DFT results

HSE06-D3(BJ)//r2SCAN+rVV10 with a ωB97M-V cluster correction predicts that the reaction O-MoCl4* + H2O2 → O-MoCl3(OOH)* + HCl (co-reactant's ligand exchange; following O-H* + MoCl5 → O-MoCl4* + HCl; the grafted Mo is bonded to one O of the surface) on α-cristobalite SiO2(101) with 4.9 single silanols per nm² (1.63 nm² cell) (remark: r2SCAN+rVV10 missed its lab check on barriers; a lower path may exist; other bonds change too; the saddle may be that of another motion) has an activation energy of the reverse reaction starting from the adsorbed products of 0.18 eV and an energetic span δE, max(Ej − Ei) with state j after state i, desorption included of 1.17 eV.

rev-vdW-DF2//r2SCAN+rVV10 gives the reaction BH3(g) → BH2* + H* (dissociative adsorption) at two bonded surface atoms (bare Si and bare Si) on otherwise H-covered Si(110) (1.25 nm² cell) (remark: r2SCAN+rVV10 missed its lab check on barriers; a higher saddle may lie on the way; the saddle covers only a later part of the step; the saddle covers only part of the step) a reverse reaction barrier of 0.33 eV.